Calculated properties

Na4TiP2O9 (Cmme), +2% uniaxial deformation along [001]
functional: DFT (PBEsol)
remark: without LO-TO splitting
top zone-centre optical mode: 1149 cm-1

Fe5PtNi4 (P4/mmm), +5.4% shear strain between [100] and [001]
functional: DFT (PBE)
net magnetic moment μ: 1.64 μB/atom

AlBN2 (Cm), (001)-plane biaxial strain: +1%
functional: HSE06@PBE
calculated minimum direct band gap: 4.051 eV

NaVO2S (P4/mmm), using the NaTaO2S cell parameters
functional: PET-OMat-S (machine-learned potential)
lowest zone-centre optic mode frequency (negative when imaginary): -485.3 cm-1

TaW5Mo2 (Pm), +2% biaxial strain in the (010) plane
functional: MACE-MPA-0 (machine-learned potential)
energy relative to the unstrained structure: 19.42 meV per atom
average in-plane stress (tensile positive): 9.177 GPa

hexagonal-diamond Ge (P63/mmc)
functional: GFN1-xTB (tight binding)
single-crystal elastic constant C44: 27.45 GPa
VRH Poisson's ratio: 0.300
calculated Vickers hardness (empirical relation): 4.884 GPa
longitudinal sound velocity vl (polycrystalline): 4.778 km/s
transverse wave speed cT in a polycrystalline solid: 2.555 km/s
Debye temperature ΘD from the average sound velocity: 293.2 K
measured: Ge (Fd-3m): Poisson's ratio = 0.27 (298 K), longitudinal speed of sound = 5400 m/s, transverse speed of sound = 3.26 km/s; Ge (diamond, Fd-3m): Vickers hardness = 780 kgf/mm²; Ge (phase not stated): Debye temperature = 374 K (listed as high-temperature value)

Pt6Ge2Si (P-6), (11-20)-plane biaxial strain: -0.8%
functional: DFT (PBEsol)
V/N: 14.9 Å^3/atom

Pb2SnTiO6 (P4mm)
functional: r2SCAN meta-GGA
remark: doubtful: it includes the strain energy of another functional's geometry
ΔEf: -2.06 eV atom⁻¹